{"formula": "monoclinic zirconia", "case": "zirconium-site germanium next to zirconium-site tantalum", "xc": "r2SCAN", "E_rel (lowest found at r = 4.56 Å, q = +1, zero at the nearest pair) [eV]": 0.19}
{"formula": "M'-lutetium tantalate", "sg": "P2/c", "case": "lutetium-on-tantalum antisite defect, in the growth that favours it most", "xc": "r2SCAN with HSE06 band edges", "remark": "further charges may be stable", "formation energy ΔEf with the Fermi level at the center of the bandgap [eV]": 0.54}
{"formula": "SrAgBi", "sg": "P63/mmc", "case": "(0001) facet, outermost layer a half-occupied layer of Sr, subsurface AgBi", "xc": "r2SCAN+rVV10", "work function [eV]": 1.76}
{"formula": "Zn2P2S6 (zinc phosphorus trisulfide)", "sg": "C2/m", "case": "sulfur-site selenium, site 8j at 0.25 0.33 0.25, in the growth that favours it most", "xc": "r2SCAN+rVV10 with HSE06 band edges", "remark": "further charges may be stable", "formation energy ΔEf with the Fermi level at the center of the bandgap [eV]": 0.07}
{"formula": "C", "sg": "Fd-3m", "case": "Be on C's site next to Mg on C's site", "xc": "HSE06", "(+/0) charge transition level above the VBM [eV]": 0.36, "(+/0) charge transition level below the CBM [eV]": 4.94, "(0/-) charge transition level above the VBM [eV]": 2.28, "(0/-) charge transition level below the CBM [eV]": 3.03, "(-/2-) charge transition level above the VBM [eV]": 3.17, "(-/2-) charge transition level below the CBM [eV]": 2.13}
{"formula": "Ca2IBr3", "sg": "P-3m1", "xc": "r2SCAN+rVV10", "monolayer thickness between outermost atomic centers [Å]": 3.80, "single-layer strain on separation from the parent crystal [%]": 0.0, "centre-to-centre layer separation in the crystal [Å]": 6.56, "shortest interlayer contact [Å]": 4.00}
{"formula": "Ba3Ir(CN)3", "sg": "P63/m", "case": "C vacancy", "xc": "r2SCAN with HSE06 band edges", "zero-phonon line energy E_ZPL for capture of a hole by the defect with charge -1 [eV]": 0.64, "Franck–Condon shift for hole capture at charge -1 [eV]": 0.33, "avg. phonon energy (h⁺ capture at q = -1) [meV]": 56, "classical nonradiative hole-trapping barrier (defect charge -1 before capture) [eV]": 0.08}
{"formula": "CuMnSbO6", "sg": "P42nm", "case": "(100) surface, ending in 3 O over CuMnSb, pattern: 1 of 2 that end so", "xc": "r2SCAN+U", "calculated forbidden gap width at the crystal surface [eV]": 0.61}
{"formula": "Ni4Ge3Si", "sg": "P21/m", "case": "dilute P solute", "xc": "r2SCAN", "remark": "it replaces Si; with a chemical potential of -0.53 eV for the replaced atom", "ΔH_sol (elemental solute reference) [eV]": -0.50}
{"formula": "Sr5Si2N6", "sg": "C2/c", "case": "(110) surface, ending in N over Sr, from the bulk band edges", "xc": "r2SCAN", "ionization potential [eV]": 2.28}
{"formula": "half-Heusler ScNiSb", "sg": "F-43m", "case": "scandium vacancy", "xc": "r2SCAN with HSE06 band edges", "remark": "further charges may be stable", "(-/2-) charge transition level above the VBM [eV]": 0.02, "(-/2-) charge transition level below the CBM [eV]": 0.37, "(2-/3-) charge transition level above the VBM [eV]": 0.15, "(2-/3-) charge transition level below the CBM [eV]": 0.24}
{"formula": "La3Mn2Sb3O14", "sg": "R-3m", "case": "(11-20) facet, outermost layer a half-occupied layer of La2Sb2, subsurface 2 O", "xc": "r2SCAN+U", "depth of empty surface states below the conduction band minimum [eV]": 0.38, "mean of the two principal surface stresses (tension positive) [N/m]": 0.5}
{"formula": "Si2N2O", "sg": "Cmc21", "case": "Al on Si's site next to a vacancy of O", "xc": "r2SCAN", "remark": "at or just beyond a band edge in HSE06", "(-/2-) charge transition level above the VBM [eV]": 6.00}
{"formula": "Mg3CdTe4", "sg": "P-43m", "case": "Te migration by the interstitial mechanism, path: the easiest", "xc": "HSE06 on a learned potential's paths", "activation barrier for hopping [eV]": 0.33}
{"formula": "Rb4CuSi2O7", "sg": "P-1", "case": "(01-1) facet, outermost layer O, subsurface Rb, from the bulk band edges", "xc": "HSE06", "EA [eV]": 1.18}
{"formula": "Ti3ZnO", "sg": "Cmcm", "case": "neutral zinc vacancy, Zn-rich", "xc": "r2SCAN", "E_form [eV]": 2.32}
{"formula": "CsSb(PO4)2", "sg": "P-3", "case": "oxygen vacancy, site 2d at 1/3 2/3 0.15", "xc": "r2SCAN with HSE06 band edges", "remark": "further charges may be stable", "zero-phonon line for electron capture in charge state +1 [eV]": 3.00, "relaxation energy for electron capture in charge state +1 [eV]": 1.38, "avg. phonon energy (e⁻ capture at q = +1) [meV]": 71, "lower bound on the Huang–Rhys factor S for electron capture in charge state +1": 19.4, "classical barrier for electron capture by multiphonon emission at a center of charge +1 [eV]": 0.48, "emission peak energy for radiative electron capture in charge state +1 [eV]": 1.62}
{"formula": "MgIn2SnAs4", "sg": "I-42m", "case": "magnesium-on-indium antisite defect, in the growth that favours it most", "xc": "r2SCAN+rVV10 with HSE06 band edges", "formation energy (charge 0, Fermi level at VBM) [eV]": 0.96, "formation energy (charge -1, Fermi level at VBM) [eV]": 0.99}
{"formula": "CoxFe1−xB (x = 0.75)", "sg": "Pnma", "case": "configurationally random alloy", "xc": "r2SCAN", "mean magnitude of ms(Fe) inside atomic spheres [Bohr magnetons]": 1.69, "mean magnitude of ms(Co) inside atomic spheres [Bohr magnetons]": 0.21}
{"formula": "NaReBr6", "sg": "C2/m", "xc": "r2SCAN+rVV10", "area-normalized exfoliation energy [meV/Å^2]": 15.3, "exfoliation energy [meV/atom]": 82, "monolayer DOS at EF [per eV per atom]": 0.51, "work function of the layer [eV]": 6.75}
{"formula": "V2O3(SeO3)2", "sg": "P21/c", "case": "hydrogen at an interstitial site", "xc": "r2SCAN+rVV10 with HSE06 band edges", "remark": "further charges may be stable", "zero-phonon line energy E_ZPL for capture of a hole by the defect with charge 0 [eV]": 2.40, "Franck–Condon shift for hole capture at charge 0 [eV]": 0.65, "avg. phonon energy (h⁺ capture at q = 0) [meV]": 82, "lower limit of the Huang-Rhys parameter for hole capture at q = 0": 7.9, "classical nonradiative hole-trapping barrier (defect charge 0 before capture) [eV]": 1.18, "vertical emission energy for radiative hole capture by the 0 state [eV]": 1.75}
{"formula": "orthorhombic dicalcium germanide", "case": "germanium vacancy, in the growth that favours it most", "xc": "r2SCAN with HSE06 band edges", "remark": "further charges may be stable", "formation energy ΔEf with the Fermi level at the center of the bandgap [eV]": 0.75}
{"formula": "Co2Te", "sg": "Cmcm", "xc": "r2SCAN+rVV10", "monolayer thickness between outermost atomic centers [Å]": 5.19, "centre-to-centre layer separation in the crystal [Å]": 8.03, "shortest interlayer contact [Å]": 3.91}
{"formula": "Ag2HgSnTe3S", "sg": "Cm", "case": "(11-1) facet, outermost layer Te, subsurface Sn, from the bulk band edges", "xc": "r2SCAN+rVV10", "EA [eV]": 4.92}